First-principles data

- ordered ZnS<sub>0.75</sub>Se<sub>0.25</sub> (Cm, no. 8), (010) surface, 3.9 Å thin film: MACE-MPA-0 (machine-learned potential) surface energy per unit area 0.30 J/m²
- CN<sub>2</sub>Ti<sub>3</sub> (I4/mmm, no. 139), (001) surface, 19.1 Å thin film: RPBE (remark: doubtful: it includes the strain energy of another functional's geometry) surface energy per unit area 0.77 J/m²